DFT results

orthorhombic V4Ag3CuO12 (Immm) by r2SCAN => calculated band gap Eg 0.00 eV